First-principles data

Silicon-site gallium (site 2 of 3) in PbSiC<sub>2</sub> (space group P3m1, No. 156) (1 out of 9) was studied in SCAN (remark: doubtful), where its net μ<sub>spin</sub> per cell equals 0.250 μB and its highest spin magnetic moment among all atomic sites equals 0.036 μB.

Within r²SCAN, sulfur-site bromine in manganese sulfide (MnS) (space group R-3m, No. 166) (1 out of 14) (remark: doubtful) is found to have a net μ<sub>spin</sub> per cell of 0.000 μB and a highest spin magnetic moment among all atomic sites of 4.275 μB.

Within PBEsol, a neutral indium monovacancy in InGa<sub>2</sub>N<sub>3</sub> (space group P6<sub>3</sub>mc, No. 186) (36-site supercell) is found to have a net μ<sub>spin</sub> per cell of 3 μB and a highest spin magnetic moment among all atomic sites of 0.489 μB.

A neutral germanium monovacancy (site 2 of 2) in Ge<sub>2</sub>SiN<sub>4</sub> (space group Cc, No. 9) (28-site supercell) was studied in PBE, where its net μ<sub>spin</sub> per cell equals 4 μB.

Indium-site cadmium in a sheet of ordered In<sub>0.5</sub>Ga<sub>0.5</sub>Se (25% Cd doping) was studied in PBEsol (remark: doubtful: the moment doesn't fit the electron count, so bands are partly filled on this k-mesh), where its net μ<sub>spin</sub> per cell equals 0.875 μB and its highest spin magnetic moment among all atomic sites equals 0.091 μB.

Si substituting for P in cristobalite-type BPO4 (space group I-4) (1 in 5) was studied in PW91, where its net μ<sub>spin</sub> per cell equals 1 μB and its highest spin magnetic moment among all atomic sites equals 0.206 μB.

A neutral interstitial hydrogen atom in L12 Ni<sub>3</sub>Fe (32-site supercell) was studied in PBE (remark: doubtful), where its net μ<sub>spin</sub> per cell equals 38.29 μB.

Oxygen-site nitrogen (2-fold site) in molybdenum trioxide-II (16.7% N doping) was studied in r²SCAN, where its net μ<sub>spin</sub> per cell equals 1 μB and its highest spin magnetic moment among all atomic sites equals 0.669 μB.

Within r²SCAN, a neutral scandium monovacancy (site 2 of 2) in ordered Sc<sub>0.5</sub>In<sub>0.5</sub>N (space group P-1, No. 2) (24-site supercell) (remark: doubtful: the moment doesn't fit the electron count, so bands are partly filled on this k-mesh) is found to have a net μ<sub>spin</sub> per cell of 2.807 μB and a highest spin magnetic moment among all atomic sites of 0.281 μB.

Within PBEsol, chromium-site cobalt in copper chromium disulfide (CuCrS<sub>2</sub>) (space group R3m, No. 160) (14.3% Co doping, +3% biaxial strain in the (0001) plane) is found to have a net μ<sub>spin</sub> per cell of 18 μB and a highest spin magnetic moment among all atomic sites of 2.835 μB.

A neutral S vacancy (next to 3 Cr) in WCrS4 (space group P-6m2) (24-atom cell) was studied in rVV10 (remark: doubtful: the moment doesn't fit the electron count, so bands are partly filled on this k-mesh), where its net μ<sub>spin</sub> per cell equals 3.9 μB and its highest spin magnetic moment among all atomic sites equals 1.426 μB.

Within r²SCAN, selenium-site antimony (site 1 of 2) in molybdenum sulfide selenide (MoSeS) (space group P-3m1, No. 164) (8.33% Sb doping) (remark: doubtful: the moment doesn't fit the electron count, so bands are partly filled on this k-mesh) is found to have a net μ<sub>spin</sub> per cell of 0.647 μB and a highest spin magnetic moment among all atomic sites of 0.116 μB.

Within PBE, tellurium-site bismuth (site 2 of 4) in PbSn<sub>4</sub>SeTe<sub>4</sub> (space group Fmm2, No. 42) (1 out of 12) (remark: doubtful) is found to have a net μ<sub>spin</sub> per cell of 0.340 μB and a highest spin magnetic moment among all atomic sites of 0.072 μB.

Within PBEsol, N substituting for O (site 3 of 6) in TaNbO5 (space group Pmm2) (2.5% N) is found to have a net μ<sub>spin</sub> per cell of 1.002 μB and a highest spin magnetic moment among all atomic sites of 0.499 μB.

Molybdenum-site niobium in a sheet of ordered W<sub>0.5</sub>Mo<sub>0.5</sub>O<sub>2</sub> (1 out of 6) was studied in r²SCAN (remark: doubtful: the moment doesn't fit the electron count, so bands are partly filled on this k-mesh), where its net μ<sub>spin</sub> per cell equals 0.555 μB and its highest spin magnetic moment among all atomic sites equals 0.027 μB.

Within MS2, a neutral tantalum-on-scandium antisite defect in scandium tantalate (ScTaO<sub>4</sub>) (space group I4<sub>1</sub>md, No. 109) (36-site supercell) (remark: doubtful: the moment doesn't fit the electron count, so bands are partly filled on this k-mesh) is found to have a net μ<sub>spin</sub> per cell of 1.704 μB and a highest spin magnetic moment among all atomic sites of 0.406 μB.